DFT results

crystal & space group & method & remark & result \\
\hline
cubic ScPd3(100) contact to orthorhombic InGaN2(100) [wurtzite (11-20)] & - & r²SCAN+rVV10 with HSE06 band edges & this method failed a lab check: a barrier's change between two metals on one substrate & electron barrier 0.381 eV; hole barrier 1.21 eV \\
WSi & P2_13 & r²SCAN & - & calculated band gap 0.0 eV \\
P-3m1 Pr2O3(01-11) on Fd-3m Ge(111), fit 2 & - & r²SCAN+rVV10 & - & work of separation 1.59 J/m²; shortest distance across 1.86 Å; interface dipole -2.19 eV \\
HfMg electrode on amorphous Al2O3 & - & r²SCAN & a learned potential made the glass & work function of the parted electrode 3.38 eV; unrelaxed work of separation 2.08 J/m² \\
B2 ErMg(110)/TiO2(110) (P4_2/mnm) interface & - & r²SCAN+rVV10 & - & shortest distance across 2.12 Å; interface dipole -1.20 eV \\
trigonal NiTe2(0001) contact to triclinic HfZrO4(101) [baddeleyite (-101)] & - & r²SCAN+rVV10 with HSE06 band edges & this method failed a lab check: a barrier's change between two metals on one substrate & electron barrier 2.55 eV; hole barrier 2.81 eV \\
cubic BaMoO3(110)/hexagonal SrPd5(10-10) interface & - & r²SCAN+rVV10 & - & work of separation 1.43 J/m²; shortest distance across 2.15 Å; contact potential -1.90 eV \\
L-Mg2NF(001)/cubic GaAs(100) interface, fit 2 & - & r²SCAN+rVV10 & - & work of separation 1.23 J/m²; shortest distance across 1.98 Å; interface dipole -2.46 eV \\